Calculated properties

Formula & Space group & Case & Method & Remark & Result \\
\hline
one lithium atom on an unsupported 1T-phase PtSe2 monolayer with one selenium vacancy on the upper side & - & as adsorbed, incident from above & r²SCAN+rVV10 & - & q_Bader(Li) 0.91 e; Hirshfeld magnetic moment of Li 0.02 μB; net spin magnetization 1 μB; shortest Li–Pt interatomic distance 2.62 Å \\
free-standing monolayer h-BN with a Stone-Wales defect and one adsorbed Li atom & - & adsorption site on approach from below & r²SCAN+rVV10 & the atom heals the defect & q_Bader(Li) 0.11 e; Hirshfeld magnetic moment of Li 0.82 μB; net spin magnetization 1 μB; shortest Li–N interatomic distance 3.47 Å; shortest Li–B interatomic distance 3.69 Å \\
extra Li atom in amorphous SiO2 with one OH group per six Si & - & charge state q = +1, arithmetic mean over cells & r2SCAN meta-GGA & the glass is a bond-switching model & Bader charge of Li at the start of migration 0.92 e; initial-state total magnetic moment for migration 0 μB; nearest-neighbor distance of Li in the initial state of migration 1.99 Å; strain energy of the amorphous host at the initial state of the hop 0.75 eV \\
CdTe & F-43m & Li interstitial at the (111) coherent twin boundary, rotational twin, charge state +1 & r2SCAN meta-GGA & - & Q_Bader(Li), lowest-energy fault site 0.90 e; nearest-neighbour distance of Li at the lowest-energy site in the fault 2.879 Å; net atomic charge of Li from Bader analysis, far from the fault 0.89 e; dNN(Li) far from the fault 2.83 Å \\
one Li atom on free-standing monolayer 1H-MoTe2 with one Te vacancy in the upper face & - & where it lands from above & r²SCAN+rVV10 & - & q_Bader(Li) 0.90 e; Hirshfeld magnetic moment of Li 0.02 μB; net spin magnetization 1 μB; shortest Li–Mo interatomic distance 2.95 Å \\
Li atom inserted into amorphous LaAlO3 & - & charge state q = +1, arithmetic mean over cells & r2SCAN meta-GGA & a learned potential made the glass & Bader charge of Li at the transition state of migration 0.88 e; net spin moment at the migration saddle point 0 μB; shortest interatomic distance to Li at the migration transition state 1.75 Å; distortion energy of the amorphous matrix at the saddle point for migration 1.78 eV \\
SiC & F-43m & Li interstitial at the (111) coherent twin boundary, rotational twin, charge state +1 & r2SCAN meta-GGA & - & Q_Bader(Li), lowest-energy fault site 0.82 e; nearest-neighbour distance of Li at the lowest-energy site in the fault 1.89 Å; net atomic charge of Li from Bader analysis, far from the fault 0.81 e; dNN(Li) far from the fault 1.89 Å \\
Ir & Fm-3m & Li on Ir's site at the top of the slip by 1/6[11-2] on (111) & r2SCAN meta-GGA & - & Bader charge of Li at the site nearest the fault plane 0.85 e; dNN(Li), site closest to fault plane 2.666 Å; net atomic charge of Li from Bader analysis, far from the fault 0.85 e; dNN(Li) far from the fault 2.696 Å; defect relaxation volume away from the fault, in the bulk-like region -2.6 Å^3 \\
W & Im-3m & W-site Li at the energy barrier top for 1/2[11-1] shear on (112) & r2SCAN meta-GGA & - & Bader charge of Li at the site nearest the fault plane 0.82 e; dNN(Li), site closest to fault plane 2.659 Å; net atomic charge of Li from Bader analysis, far from the fault 0.83 e; dNN(Li) far from the fault 2.748 Å; defect relaxation volume away from the fault, in the bulk-like region -2.9 Å^3 \\
single interstitial Li atom in a-SiOCN:H with 11% H & - & charge state q = +1, arithmetic mean over cells & r2SCAN meta-GGA & the glass is a bond-switching model & Bader charge of Li at the transition state of migration 0.92 e; net spin moment at the migration saddle point 0 μB; shortest interatomic distance to Li at the migration transition state 1.91 Å; distortion energy of the amorphous matrix at the saddle point for migration 0.67 eV \\
an extra Li atom in amorphous SiO2 of low density & - & charge +1, mean over cells' lowest sites & r2SCAN meta-GGA & the glass is a bond-switching model & q_Bader(Li) 0.92 e; net spin magnetization 0 μB \\
Li atom inserted into amorphous Nb2O5 & - & charge state q = +1, arithmetic mean over cells & r2SCAN meta-GGA & a learned potential made the glass & Bader charge of Li at the start of migration 0.92 e; initial-state total magnetic moment for migration 0 μB; nearest-neighbor distance of Li in the initial state of migration 1.96 Å; strain energy of the amorphous host at the initial state of the hop 0.45 eV \\
one Li atom on defect-free freestanding single-layer 1H-TaS2 & - & at its adsorption site & rev-vdW-DF2 & - & q_Bader(Li) 0.90 e; Hirshfeld magnetic moment of Li 0.00 μB; net spin magnetization 0 μB; shortest Li–S interatomic distance 2.41 Å; shortest Li–Ta interatomic distance 3.06 Å \\
GaN & P63mc & Li interstitial at the (10-10) IDB* inversion domain boundary, net charge +1 e & r2SCAN meta-GGA & - & Q_Bader(Li), lowest-energy fault site 0.87 e; nearest-neighbour distance of Li at the lowest-energy site in the fault 2.08 Å; net atomic charge of Li from Bader analysis, far from the fault 0.85 e; dNN(Li) far from the fault 1.947 Å \\
MoSi2 & I4/mmm & lithium substituting for silicon (LiSi) & r2SCAN meta-GGA & - & Li Bader charge 0.82 e; Li site moment, m(Li) 0.0 μB; relaxation volume 0.2 Å^3; d_min(Li-Si) 2.49 Å; d_min(Li-Mo) 2.67 Å \\
Co & P63/mmc & (0001) cleavage with Li replacing Co atoms at the fracture plane, lithium sheet concentration 4.78/nm², equivalent to 1 in every 4 primitive planar cells, neutral supercell, split at an interlayer distance of 1.98 Å and then relaxed, Li on the exposed face & DFT (PBEsol) & - & Li Bader charge 0.84 e; d_min(Li-Co) 2.626 Å; height h_Li above the highest host surface atom 0.93 Å; Li site moment, m(Li) 0.01 μB \\
one Li atom on a free-standing 1H-WS2 sheet with a WS3 vacancy complex cut from the top side, three S neighbours of the missing W being absent & - & as adsorbed, incident from above & r²SCAN+rVV10 & - & q_Bader(Li) 0.91 e; Hirshfeld magnetic moment of Li 0.02 μB; net spin magnetization 1 μB; shortest Li–S interatomic distance 2.46 Å; shortest Li–W interatomic distance 2.94 Å \\
Al & Fm-3m & (111) cleavage with Li replacing Al atoms at the fracture plane, lithium sheet concentration 3.63/nm², equivalent to 1 in every 4 primitive planar cells, neutral supercell, split at an interlayer distance of 2.30 Å and then relaxed, Li on the exposed face & r2SCAN meta-GGA & - & Li Bader charge 0.86 e; d_min(Li-Al) 2.84 Å; height h_Li above the highest host surface atom 0.37 Å \\
one Li adatom on free-standing graphene with a ring vacancy, i.e. six atoms of one hexagon missing & - & at its adsorption site & r²SCAN+rVV10 & - & q_Bader(Li) 0.91 e; Hirshfeld magnetic moment of Li 0.04 μB; net spin magnetization 1 μB; shortest Li–C interatomic distance 2.11 Å \\
Ru & Fm-3m & Li on Ru's site at the intrinsic stacking fault on (111) & r²SCAN (VASP) & - & Bader charge of Li at the site nearest the fault plane 0.8 e; distance from Li on the site closest to the fault plane to its nearest Ru neighbor 2.662 Å; distance of the Li atom from its nominal position when occupying the site nearest the fault plane 0.07 Å; net atomic charge of Li from Bader analysis, far from the fault 0.8 e; shortest Li–Ru bond length far from the fault 2.711 Å; off-site shift Δr(Li) at a site remote from the fault 0.00 Å \\
Ag & Fm-3m & Li on Ag's site at the top of the slip by 1/6[11-2] on (111) & r2SCAN meta-GGA & - & Bader charge of Li at the site nearest the fault plane 0.87 e; dNN(Li), site closest to fault plane 2.81 Å; net atomic charge of Li from Bader analysis, far from the fault 0.87 e; dNN(Li) far from the fault 2.884 Å; defect relaxation volume away from the fault, in the bulk-like region -2.4 Å^3 \\
one Li atom on a free-standing 1H-MoSe2 sheet with a MoSe3 vacancy complex cut from the top side, three Se neighbours of the missing Mo being absent & - & adsorption site on approach from below & r²SCAN+rVV10 & - & q_Bader(Li) 0.90 e; Hirshfeld magnetic moment of Li 0.01 μB; net spin magnetization 1 μB; shortest Li–Se interatomic distance 2.48 Å; shortest Li–Mo interatomic distance 2.96 Å \\
Rh & Fm-3m & Rh-site Li at the energy barrier top for 1/6[11-2] shear on (111) & r2SCAN meta-GGA & - & Bader charge of Li at the site nearest the fault plane 0.85 e; dNN(Li), site closest to fault plane 2.622 Å; net atomic charge of Li from Bader analysis, far from the fault 0.85 e; dNN(Li) far from the fault 2.67 Å; defect relaxation volume away from the fault, in the bulk-like region -1.9 Å^3 \\
Li atom inserted into amorphous Ta2N & - & largest-void insertion with ionic relaxation, mean of the per-site values & r2SCAN meta-GGA & a learned potential made the glass & q_Bader(Li) at the energy minimum 0.83 e; volume of the Bader basin of Li at its resting site 2.7 Å^3; local moment on the Li atom at its resting site 0.0 μB; nearest-neighbour distance from Li at its equilibrium position 1.91 Å \\
one Li atom on free-standing monolayer 1H-MoS2 with O in place of one S of the upper face & - & where it lands from above & r²SCAN+rVV10 & - & q_Bader(Li) 0.92 e; shortest Li–O interatomic distance 1.85 Å; shortest Li–Mo interatomic distance 2.81 Å \\
wurtzite ZnO & P63mc & vacancy–lithium complex (VO–LiZn), charge +1, atom: Li with 3 O at 1.87 to 1.88 Å, part of the defect & r2SCAN meta-GGA & - & ground-state Bader charge of Li 0.85 e \\
zinc-blende GaAs & F-43m & lithium interstitial (Li_i), charge +1, atom: Li with 4 As at 2.50 Å and 6 Ga at 2.89 Å, part of the defect & r2SCAN meta-GGA & - & ground-state Bader charge of Li 0.84 e \\